a fit to the RPA's screening (on r²SCAN's bands) predicts that BeSiSb2 in No. 122 has an inverse screening length of 1.19 Å⁻¹.

r²SCAN predicts that VFeB6 in No. 31 has a V/N of 7.4 A^3/atom.

r²SCAN predicts that Hf3Hg2B5 in P-3m1 has a V/N of 12.8 A^3/atom.

r²SCAN predicts that BeGaAlO4 in No. 74 has a mass per unit volume of 4.70 g/cm3, a decomposition energy (negative if stable) of 100 meV/atom and an energy of cohesion of 5.78 eV atom⁻¹.

r²SCAN predicts that Y2Si2Sb in No. 166 has a mass per unit volume of 5.10 g/cm3, an energy of cohesion of 4.89 eV atom⁻¹ and a DOS(E_F) of 0.286 per eV per atom.

GGA-PBEsol predicts that SrMgCdP2 in No. 12 has a G of 40 GPa and a Young's modulus of 99 GPa.

r²SCAN gives LaMoSbO6 in Pnna a calculated minimum direct energy gap of 2.65 eV.

r²SCAN predicts that the (0 0 1) face of ordered Hf0.5Zr1.5O3 in No. 35 has a surface energy σ of 1.48 J m-2.

HSE gives vacancy-ordered double perovskite potassium hexachlorotitanate a calculated minimum direct energy gap of 3.41 eV.

r²SCAN gives the (1 1 0) face of Sr3SnSeS3 in No. 8 (remark: may be polar) a surface energy σ of 0.43 J m-2.

r²SCAN gives CsTaTeO6 in No. 91 an E_form of -2.17 eV atom⁻¹.

HSE predicts that silver β-alumina (AgAl11O17) has a calculated minimum direct energy gap of 5.21 eV.

r²SCAN gives In2Zr8N9 in No. 166 an E_form of -1.66 eV atom⁻¹.

r²SCAN gives CuAl3O6 in No. 146 a V/N of 8.7 A^3/atom.

r²SCANh gives SrZn15SeS15 in No. 7 a V/N of 20.4 A^3/atom.

r²SCAN+rVV10 predicts that the (0 1 0) face of Mg3In4 in No. 65 has a surface energy σ of 0.64 J m-2.

HSE06+D3 gives Cs8PbSn3Te12 in No. 5 a V/N of 40.1 A^3/atom.

r²SCAN+rVV10 predicts that the (0 0 1) face of Bi2Cr4O15 in No. 5 has a semilocal ionisation potential IP = E_vac − E_V of 9.02 eV and an electron affinity (semilocal DFT) of 6.93 eV.

revTPSS gives Ni4Ga2AlSi4P in No. 111 a V/N of 13.4 A^3/atom.

r²SCAN+rVV10 gives CsRbAuTl2In4 in I4mm a G of 10 GPa and a Young's modulus of 27 GPa.

r²SCAN gives the (10-10) face of NiPt in No. 194 a workfunction of 5.25 eV.

r²SCAN predicts that the (10-10) surface of In20Sn3N24 in P31m has a surface energy σ of 1.49 J m-2.

HSE predicts that Be2GaPN4 in No. 82 has a calculated energy gap of 5.17 eV.

r²SCAN+U predicts that BaMn3(P2O7)2 in P21/c (remark: the magnetic order is undecided) has a magnetic moment of 0.23 μB/atom.

r²SCAN predicts that Hf2Os3Ga2 in No. 139 has a G of 136 GPa and a Young's modulus of 341 GPa.

r²SCAN predicts that a neutral nitrogen vacancy in Ti4TaW5N10 in No. 8 has a change in total cell magnetization due to one vacancy of 0.00 μB.

r²SCAN+rVV10 predicts that the (1 1 0) face of NiIn4 in No. 64 (spin polarisation off) has a workfunction of 4.00 eV.

HSE predicts that ReGaSi in No. 43 has a calculated energy gap of 0.86 eV.

HSE predicts that LaCu2AlS4 in No. 152 has a calculated minimum direct energy gap of 2.08 eV and a calculated band-gap energy (incl. SOC) of 2.03 eV.

r²SCAN predicts that the (20-25) face of Sr2Pt6Si in No. 166 has a surface energy σ of 1.20 J m-2.

r²SCAN+U predicts that Ni18Rh2O21 in No. 12 has a G of 101 GPa and a Young's modulus of 261 GPa.

HSE06+TS (on r²SCAN+rVV10's structures) predicts that K2TaNiAs2 in P-4m2 (scheme: MBD-FI, parts: layers) (remark: unreliable with an alkali metal) has an interlayer binding energy at the HSE06+TS level of 75.1 meV Å⁻².